First-principles data

X1-Y2SiO5 was studied in r²SCAN, where its mean Y Bader volume equals 12.3 Å3, its mean Si Bader volume equals 2.8 Å3 and its mean O Bader volume equals 14.5 Å3. C30H8F10N4 [P-1] was studied in r²SCAN+rVV10, where its mean C Bader volume equals 9.0 Å3, its mean H Bader volume equals 6.2 Å3, its mean N Bader volume equals 13.2 Å3 and its mean F Bader volume equals 14.8 Å3. Within r²SCAN, the 193Ir Mössbauer spectrum of Ca3Ir2As4 [C2/m, #12] is found to have an Ir isomer shift relative to Ir metal of -0.45 mm/s. LaCrN3 [C2/c, #15] was studied in r²SCAN, where its density equals 5.21 g/cm3.